Task: estimate the WC result for trigonal barium disilicide (space group No. 164).
Answer: calculated energy gap 0.00 eV
In the lab, BaSi2 (orthorhombic, BaSi2 type, Pnma) shows a band gap of 1.3 eV (300 K, indirect; one of two listed values).

Q: What does HSE06 give for Ti4WRu3 (space group P4/mmm)?
A: The bulk modulus B0 is 232 GPa.

Task: estimate the PBEsol result for CePt₄ (space group No. 139).
Answer: bulk modulus B0 192 GPa

Task: estimate the vdW-DF3-opt2 result for AgAuBr₂CuI₂ (space group No. 5) (1/1 superlattice).
Answer: density of states N(E) averaged over approximately EF ± 0.4 eV 0.820 states/eV per atom

Task: estimate the HSE06 result for Fe₂Ga (space group No. 164) (remark: doubtful: it includes the strain energy of another functional's geometry).
Answer: E_f -0.08 eV/atom

Q: What does r²SCAN give for B₃C₂ErGd (space group No. 47) (2/2 superlattice)?
A: The E_f is -0.66 eV/atom.

Task: estimate the PET-OMat-S (machine-learned potential) result for GeMg₂SnSr (space group No. 107) (1/1 superlattice).
Answer: bulk modulus B0 40 GPa

Task: estimate the HSE06 result for Fe4MnCoPt4Ni2 (space group P4mm) (2 + 2 superlattice) (remark: doubtful: differences from other cells or methods may come from unequal k-meshes, smearings or other settings).
Answer: density of states N(E) averaged over approximately EF ± 0.4 eV 0.383 states/eV per atom and spin polarisation of the electronic states near the Fermi level -42.65 %